unmodified silver (111), ordered monolayer of the alcohol C10H5F17O (R-OH → RO* + ½ H2, R = 1H,1H,2H,2H-perfluorodecyl), 2.32 molecules per nm², 1 per cell / rev-vdW-DF2 (remark: not checked against measurements) / reaction energy per molecule (from the uncoated surface and the gas, negative if favourable): -0.41 eV / reaction energy per area (from the uncoated surface and the gas, negative if favourable): -0.9 eV/nm² / work function of the uncoated surface: 4.77 eV
thermal atomic layer deposition of MoSi2 from MoF5 followed by SiCl4 and then H2 on the Mo/Si-terminated (110) surface of tetragonal MoSi2, doses: 10 Pa for 2 s then 100 Pa for 10 s then 100 Pa for 10 s, with 5 s purges / a mean-field microkinetic model on rev-vdW-DF2 (worse than guessing on published processes) (remark: this model missed its lab check; growth from the precursor alone may be false; by-products leave only because the model's crowding weakens their binding; self-limited growth, off the film's composition; the cycles swing, perhaps falsely, and their mean is taken) / net Mo growth per cycle (200 °C): 0.27 atoms/nm² / net Si growth per cycle (200 °C): 0.075 atoms/nm²
bare AlN(10-10), etch step CCl4(g) → CCl3 (on 2 Al) + Cl (on 1 Al), where the CCl3 is held only through its Cl, with no bond from its C to the surface (CCl4 breaking its C-Cl bond), 0.93 nm² cell / r²SCAN+rVV10 (remark: a far lower form of the product probably exists) / change in the cell's outward dipole (with the products adsorbed, from the surface before the step): 0.18 e Å
α-cristobalite SiO2(101) with 4.9 single silanols per nm², band of the Si-O stretch of OH bonded to Hf and Si (one mode per cell) at the reacting site after the step O-HfI3* + NH3 → O-HfI2(NH2)* + HI (earlier: HfI4 binds at O-H and loses I as HI), 1.6 nm² cell / rev-vdW-DF2 (remark: not checked against measurements; the product may have lower forms) / infrared intensity (per cell, field normal to the surface): 64 km/mol